compound; space group; theory; remark; formation enthalpy [eV/atom]
ScFeC2; Amm2; PBEsol; -; -0.3
zincblende SiSn; -; PET-OMat-S (machine-learned potential); -; 0.2
Rh₃Au; Pm3̄m; PBEsol; -; 0.2
Au₂CuSn₄; C2/m; PET-OMAD-S (machine-learned potential); -; -0.1
RbAgF6; R-3; r2SCAN; -; -1.5
Mg3Ag2P2Se; P4/mmm; SCAN; doubtful: it includes the strain energy of another functional's geometry; -0.5
HfPdNiAl; P6̄m2; TM; -; -0.7
MoPt₂Se₅Te; Cm; PET-MAD-S 1.6 (machine-learned potential); doubtful: it includes the strain energy of another functional's geometry; -0.4
Cd₃Zn₂STe₄; Cm; LDA; doubtful: it includes the strain energy of another functional's geometry; -0.4
Sn₅S₄Se; I4/m; r2SCAN; -; -0.4
InTi₄NiSe₈; F4̄3m; PBEsol; -; -1.0
Rb₂CaMgSb₂; Ima2; r2SCAN; -; -0.9